Task: estimate the r²SCAN+D3(BJ) result for NbMo2S3Se3 in P3m1, #156 (+1% uniaxial strain along [1-100]).
Answer: density of states within about 0.2 eV of the Fermi level 0.305 states/eV per atom, energy relative to the unstrained cell 1.020 meV/atom and uniaxial stress, positive in tension 1.726 GPa

Task: estimate the DFT (PBEsol) result for InZnBi in Cm.
Answer: density of states within about 0.2 eV of the Fermi level 0.466 states/eV per atom

Q: What does r²SCAN-L give for Zn2SnSSe2 in Imm2?
A: The density of states within about 0.2 eV of the Fermi level is 0.187 states/eV per atom.

Task: estimate the vdW-DF-C09 result for Fe7Ni in Cmmm (+2.4% biaxial strain in the (001) plane).
Answer: density of states within about 0.2 eV of the Fermi level 1.006 states/eV per atom, spin polarisation near the Fermi level 15.32 % and largest spin moment on one atom 2.424 μB

Task: estimate the DFT (PBEsol) result for Mg2TaSe3 in P-3m1, #164.
Answer: density of states within about 0.2 eV of the Fermi level 0.389 states/eV per atom, shear modulus (Hill average) 43.84 GPa, Young's modulus (Hill average) 111.8 GPa, elastic constant C11 139.3 GPa, elastic constant C12 47.19 GPa and elastic constant C13 61.32 GPa

Task: estimate the DFT-LDA result for WC-type ZrSe in P-6m2.
Answer: density of states within about 0.2 eV of the Fermi level 0.112 states/eV per atom, shear modulus (Hill average) 83.70 GPa, Young's modulus (Hill average) 208.7 GPa, elastic constant C11 197.0 GPa, elastic constant C12 81.86 GPa and elastic constant C13 108.5 GPa

Q: What does SG4 give for TiPdAl in P63/mmc, #194?
A: The density of states within about 0.2 eV of the Fermi level is 0.728 states/eV per atom.

Q: What does r²SCAN-L give for hexagonal Pd2Ge?
A: The density of states within about 0.2 eV of the Fermi level is 0.231 states/eV per atom.

Task: estimate the hybrid DFT (HSE06) result for ScRu2Co in P4/mmm, #123.
Answer: density of states within about 0.2 eV of the Fermi level 0.639 states/eV per atom, spin polarisation near the Fermi level -2.58 % and largest spin moment on one atom 1.965 μB

Q: What does DFT (PBEsol) give for Nb2CoCu in I4/mmm, #139 (+1.5% uniaxial strain along [110])?
A: The density of states within about 0.2 eV of the Fermi level is 0.928 states/eV per atom, the energy relative to the unstrained cell is 2.400 meV/atom and the uniaxial stress, positive in tension is 3.511 GPa.

Q: What does BLYP give for WMoP2As2 in Cm?
A: The density of states within about 0.2 eV of the Fermi level is 0.180 states/eV per atom.

Q: What does r²SCAN+SOC give for TiPt2Al5 in I4/mmm (-1.2% uniaxial strain along [100])?
A: The density of states within about 0.2 eV of the Fermi level is 0.282 states/eV per atom.

Q: What does DFT (PBEsol) give for W3Ta2NbAl2 in Pm, #6?
A: The density of states within about 0.2 eV of the Fermi level is 0.897 states/eV per atom.

Q: What does DFT (PBEsol) give for Ta4RhNi in I422?
A: The density of states within about 0.2 eV of the Fermi level is 0.855 states/eV per atom, the shear modulus (Hill average) is 79.64 GPa, the Young's modulus (Hill average) is 215.0 GPa, the elastic constant C11 is 349.1 GPa, the elastic constant C12 is 213.9 GPa and the elastic constant C13 is 150.7 GPa.

Q: What does DFT (PBEsol) give for AgLaPt2Al2 in P-3m1, #164?
A: The density of states within about 0.2 eV of the Fermi level is 0.518 states/eV per atom.

Task: estimate the DFT (r2SCAN) result for Pd2Au3AgIn3 in P-62m, #189 (remark: doubtful).
Answer: density of states within about 0.2 eV of the Fermi level 0.320 states/eV per atom

Q: What does r²SCAN+D3(BJ) give for Ti2VMoC4 in C2/m, #12?
A: The density of states within about 0.2 eV of the Fermi level is 0.383 states/eV per atom.

Task: estimate the HSEsol result for Y4AgAuZn2 in Pmm2, #25.
Answer: density of states within about 0.2 eV of the Fermi level 0.487 states/eV per atom

Q: What does DFT (r2SCAN) give for CoCu3Al4 in P4/mmm, #123?
A: The density of states within about 0.2 eV of the Fermi level is 0.199 states/eV per atom, the spin polarisation near the Fermi level is 14.83 % and the largest spin moment on one atom is 0.830 μB.

Task: estimate the BEEF-vdW result for Ta4Ir in I4/m.
Answer: density of states within about 0.2 eV of the Fermi level 0.612 states/eV per atom

Q: What does GW (G0W0 from PBEsol) give for alpha-Ta2C in P-3m1?
A: The density of states within about 0.2 eV of the Fermi level is 0.237 states/eV per atom.

Q: What does DFT (r2SCAN) give for Gd2NiZn3 in Pmm2, #25 (+0.75% uniaxial strain along [010])?
A: The density of states within about 0.2 eV of the Fermi level is 0.676 states/eV per atom, the spin polarisation near the Fermi level is 12.97 % and the largest spin moment on one atom is 6.912 μB.

Task: estimate the HISS result for LaAgGa in P63/mmc, #194.
Answer: density of states within about 0.2 eV of the Fermi level 0.732 states/eV per atom

Task: estimate the OFR2 result for Pd5Cu3 in P4/mmm, #123.
Answer: density of states within about 0.2 eV of the Fermi level 1.103 states/eV per atom